W$_{2}$SeS$_{2}$Te [Cm], -0.5% uniaxial deformation along [001] by r2SCAN+rVV10 → frequency of the lowest Γ-point optical mode (negative values denote imaginary frequencies) 20.03 cm-1
ZrPtAg [I4mm], at the lattice parameters of TiPtAg by HISS (remark: without LO-TO splitting) → ω$_{max}$(Γ) 246 cm-1